Calculated properties

When KAuTe [Pmma, no. 51] is calculated with r2SCAN+rVV10 shifted to the HSE06 gap, the optical absorption coefficient for vertical transitions at a wavelength of 589 nm is 15 per μm.

When Sr₇Mn₇O₂₀ [P2/m, no. 10] is calculated with r2SCAN+U shifted to the HSE06 gap, the optical absorption coefficient for vertical transitions at a wavelength of 589 nm is 8.8 per μm.

We ran r2SCAN+rVV10 shifted to the HSE06 gap on LiPuBr₃ [P2₁/m, no. 11] and found that its optical absorption coefficient for vertical transitions at a wavelength of 589 nm is 11 per μm.

When Tl₂PdI₂Cl₄ [C2/m, no. 12] is calculated with r2SCAN+rVV10 shifted to the HSE06 gap, the optical absorption coefficient for vertical transitions at a wavelength of 589 nm is 6.1 per μm.

We ran r2SCAN+rVV10 shifted to the HSE06 gap on RbZnSb [P-6m2, no. 187] and found that its optical absorption coefficient for vertical transitions at a wavelength of 589 nm is 9.2 per μm.

When SrTiH5 [Pnma] is calculated with r2SCAN shifted to the HSE06 gap, the optical absorption coefficient for vertical transitions at a wavelength of 589 nm is 29 per μm.

When Fr2Rb2CdSb2 [R-3m] is calculated with r2SCAN+rVV10 shifted to the HSE06 gap, the optical absorption coefficient for vertical transitions at a wavelength of 589 nm is 6.3 per μm and the limiting efficiency of a 0.5-micrometre-thick solar cell based on the direct absorption spectrum is 14.6 %.

When Cs₂PdPo₂ [Immm, no. 71] is calculated with r2SCAN+rVV10 shifted to the HSE06 gap, the optical absorption coefficient for vertical transitions at a wavelength of 589 nm is 39 per μm.

We ran r2SCAN+rVV10 shifted to the HSE06 gap on Rb₃NaCu₂P₂ [Pm, no. 6] and found that its optical absorption coefficient for vertical transitions at a wavelength of 589 nm is 6.3 per μm.

We ran r2SCAN shifted to the HSE06 gap on Rb₂Hg₂IrO₆ [P-1, no. 2] and found that its optical absorption coefficient for vertical transitions at a wavelength of 589 nm is 9.5 per μm.

When Ca₆Rh₅O₁₅ [R32, no. 155] is calculated with r2SCAN shifted to the HSE06 gap, the optical absorption coefficient for vertical transitions at a wavelength of 589 nm is 27 per μm.

When HgTeCl [C2/m, no. 12] is calculated with r2SCAN+rVV10 shifted to the HSE06 gap, the optical absorption coefficient for vertical transitions at a wavelength of 589 nm is 5.7 per μm.